Simulation summary

According to HSE06-D3(BJ)//r2SCAN+rVV10, the etch step (*O)3SiBr + HCl(g) → (*O)3SiCl + HBr(g) (HCl replacing Br) on α-cristobalite SiO<sub>2</sub>(101) surface with 4.9 single silanols/nm² (in-plane cell area of 1.63 nm²) (remark: r2SCAN+rVV10 missed its lab check on barriers) has a reaction barrier measured from the adsorbed initial state of 2.07 eV, a relative TS energy (separated reactants = 0) of 1.60 eV and a reverse barrier height measured from the adsorbed product state of 1.95 eV.
At the RPBE//r2SCAN+rVV10 level, the etch step (*Si)2(*SiH)SiF + H2O(g) → (*Si)(*SiH)SiF(OH) + *SiH (H2O breaking the Si-Si back bond) on mono-H-terminated Si(100)-(2×1) (one H bonded to each dimer atom) (cell area 1.18 nm²) (remark: r2SCAN+rVV10 missed its lab check on barriers) shows a reaction barrier with respect to the adsorbed reactant of 1.49 eV, a transition-state energy vs. reactants at infinite separation of 1.54 eV, a reverse activation energy of 1.41 eV and an overall activation energy, taken as the largest climb from any state to a later one of 1.54 eV.